Compound	Space group	Method	Remark	D(E) averaged from about 0.2 eV below to about 0.2 eV above EF [states/eV per atom]
Ge3Te4	#166	rVV10	doubtful	0.662